Formula	Symmetry	Case	Functional	Remark	Result	experimental value
Cd3Mg2Se3Te2	R3m, rhombohedral	(11-20)-oriented surface, 6.6 Å slab	PBEsol	-	electron affinity 3.83 eV	-
SiBiTe3	R-3, rhombohedral	freestanding sheet, thickness 1 layer	r²SCAN+D3(BJ)	-	electron effective mass 0.15 m_e	-
Sr4SSe3	P2/c, monoclinic	V(S)^0 defect, supercell of 32 atoms	HSE06	-	theoretical widest DOS gap near the Fermi level E_F 2.119 eV; theoretical occupied-unoccupied gap 0.700 eV	-
HP-clinoenstatite magnesium metasilicate	-	In(Mg) defect (site 1 of 2), 1-in-12 replacement	r²SCAN+D3(BJ)-ATM	-	substitution energy 6.06 eV	-
Pt2FeNi2Si2	C2/m	-	PBEsol	-	ΔE_mix vs. C2/m Pt2Ni3Si2 and C2/m Pt2Fe3Si2 28.97 meV per atom; Voigt-Reuss-Hill Poisson ratio ν_VRH 0.349; longitudinal wave velocity of the polycrystalline aggregate 5.026 km s⁻¹; aggregate shear-wave velocity V_S 2.420 km s⁻¹; Debye temperature derived from elastic moduli 351.0 K	-
Ga2Zn3Mg3	Cmcm, orthorhombic	(110)-oriented surface, 7.7 Å slab	N12	-	density of states within about 0.2 eV of the Fermi energy 0.382 states/eV per atom	-
Nb14B13S	C2	-	PBEsol	-	density of states within about 0.4 eV of the Fermi energy 0.317 states/eV per atom	-
InRuZr	-	film with its surfaces parallel to the (010) planes, ~12 Å thick ({001} of the parent tetragonal lattice)	HSE12s	-	vacuum work function 3.98 eV	-
Pt2WMg	P4/mmm, tetragonal	-	HSE06	-	density of states within about 0.4 eV of the Fermi energy 0.398 states/eV per atom	-
Al3Pt2	P-3m1, trigonal	-	HSE06	-	density of states within about 0.4 eV of the Fermi energy 0.173 states/eV per atom	-
Cu2SnCl6	R3	-	DD-r²SCANH	-	theoretical occupied-unoccupied gap 2.837 eV	-
RaI4	P-1, triclinic	-	HSE06	-	theoretical band-gap energy 2.42 eV	-
Al10CuIrW4	P4/mmm, tetragonal	-	r2SCAN	-	cell length a 5.345 angstrom; c lattice constant 8.225 angstrom	-
GeBi2Te4	R-3m, rhombohedral	Sc(Ge) defect, 1-in-4 replacement	LDA	-	theoretical widest DOS gap near the Fermi level E_F 0.699 eV; theoretical occupied-unoccupied gap 0.000 eV	undoped GeBi2Te4 (R-3m): band gap 0.2 eV (0 K)
Mg2Zr2Zn	I4/mmm	(001) surface, 10.3 Å film	HSE06	doubtful: it includes the strain energy of another functional's geometry	γ_surf 0.67 J/m²	-
TaMo	Pmmm	(001) surface, 11.4 Å film	PBEsol	-	vacuum work function 4.80 eV	-
PdIr2Si2	P4/mbm, tetragonal	(100)-oriented surface, 10.5 Å slab	HSEsol+SOC	-	vacuum work function 5.13 eV	-
bcc vanadium	-	As(V) defect, 1-in-32 replacement	PBEsol	-	density of states within about 0.4 eV of the Fermi energy 1.487 states/eV per atom	-
TlTaSe3	Pnma	(010) surface, 3.6 Å film	HSE12	-	ionisation energy 6.67 eV	-
Cu2TeBr6	R-3, rhombohedral	-	HSE06+D3	-	electron effective mass 0.72 m_e	-
TcAg2Br6	-	Mg(Ag) defect in a sheet, 1-in-8 replacement	MS-B86bl	doubtful: it includes the strain energy of another functional's geometry	substitution energy -3.53 eV	-
Cu2Ce2Mg	P4/mbm, tetragonal	Ag(Mg) defect, 1-in-6 replacement	PBEsol+SOC	doubtful	total magnetic moment per cell 2.257 μB; max. atomic spin moment m_s 0.182 μB; magnitude of the largest atomic orbital magnetic moment 0.141 μB	-
palladium	-	Nb(Pd) defect, 1-in-27 replacement	OFR2	doubtful: it includes the strain energy of another functional's geometry	substitution energy -2.90 eV	-
Pt3Rb2S4	Fmmm, orthorhombic	Bi(S) defect, 1-in-16 replacement	SCAN+rVV10	doubtful: it includes the strain energy of another functional's geometry	substitution energy 2.32 eV	-
alpha-tin	-	(311)-oriented surface, d_slab = 9.9 Å, hydrogen termination	r²SCAN+rVV10	doubtful: it includes the strain energy of another functional's geometry	E_surf with the bulk solid and H2 molecules as reference states 0.690 J/m²	-
Sn2La2Sr	P4/mbm, tetragonal	-	AM05	-	formation enthalpy -0.67 eV atom⁻¹	-
In3AlRh2Ir2Fe4Hf4	Fmm2, orthorhombic	-	r2SCAN	-	mass per unit volume 12.72 g/cm³; average nearest-neighbour interatomic distance 2.675 angstrom; cell length a 8.876 angstrom; unit cell dimension b 8.894 angstrom; c lattice constant 12.56 angstrom; mean interatomic distance between aluminum and its 8 nearest neighbouring atoms 2.646 angstrom	-
Ba3Sr3TiO8	C2/m	-	HSE06	-	mean interatomic distance between strontium and its 6 nearest neighbouring atoms 2.604 angstrom; mean interatomic distance between barium and its 6 nearest neighbouring atoms 2.643 angstrom	-
YbNi5	P6/mmm	Fe substituting for Ni (8-fold site), 1 in 30	r2SCAN	4f moments left out	density of states within about 0.4 eV of the Fermi energy 0.984 states/eV per atom; spin polarisation of the electronic states near the Fermi level -61.57 %; total magnetic moment per cell 16.95 μB; max. atomic spin moment m_s 2.979 μB	-
Pb7S2Se2Te3	P-1	neutral Se-on-Te antisite (site 2 of 2), 28-atom cell, from the pure elements	r2SCAN	-	ΔE_f -0.34 eV	-
GaAl3In2As4Sb2	P1, triclinic	-	optB88-vdW	doubtful: it includes the strain energy of another functional's geometry	ΔE_mix vs. Cm InAl2As2Sb and Cm InGa2As2Sb -2.057 meV per atom	-
chalcopyrite AgGaSe2	I-42d	Sb substituting for Ag, 1 in 8	HSE06	-	theoretical widest DOS gap near the Fermi level E_F 0.464 eV; theoretical occupied-unoccupied gap 0.459 eV	undoped AgGaSe2 (I-42d): band gap 1.83 eV